rev-vdW-DF2 run on reaction Cu(iPr-amd)* → Cu* + iPr-amd* on Al-terminated θ-CuAl2(001), iPr-amd: N,N'-diisopropylacetamidinate (remark: the saddle has no imaginary mode on a rigid slab) finished: breaking Cu-N bond distance at the TS = 2.91 angstrom, net charge on the adsorbate at the saddle point (Bader partitioning) = -1.75 e, zero-point energy correction to the forward activation energy = -0.01 eV
rev-vdW-DF2 run on reaction Cu(Me-amd)* + H* → Cu* + HMe-amd* on Cu(111), HMe-amd: N,N'-dimethylacetamidine, Me-amd: N,N'-dimethylacetamidinate (remark: the saddle is only one stage's, and another may be higher; DFT didn't follow the whole path) finished: breaking Cu-N bond distance at the TS = 1.99 angstrom, N–H distance in the transition state, forming bond = 1.57 angstrom, absolute value of the transition-state imaginary frequency, frozen slab = 993 1/cm, net charge on the adsorbate at the saddle point (Bader partitioning) = -0.13 e, zero-point energy correction to the forward activation energy = -0.08 eV